transition-state theory on optB88-vdW//r²SCAN+rVV10 (no better than guessing on published processes) predicts that the initial uptake of bis(ethylcyclopentadienyl)ruthenium after the inhibitor bis(dimethylamino)dimethylsilane (100 Pa; a layer with a one-molecule gap in each cell wherever it stays, which leaves SiOCH with none) on amorphous WO3 with 4.1 OH per nm² (a model of tungsten's native oxide) versus methylated amorphous SiO2 (a model of SiOCH), with 2.8 Si-CH3 and 1.4 OH per nm² (10 Pa precursor partial pressure) (remark: r2SCAN+rVV10 missed its lab check on sticking probabilities; first steps on ideal surfaces, not a film's selectivity; one patch of a glass that a learned potential made; the limits are for a further step that takes 1 s or no time; the slab may have a lower form; this approach missed its lab check on selectivity; uptake on SiOCH may be too high; uptake on oxidised W is rough) has a lower limit of log10 of the uptake rate on oxidised W over that on SiOCH at 150 °C of 2.3 and an upper bound on log10(rox-W/r_SiOCH) at 150 °C of 18.1.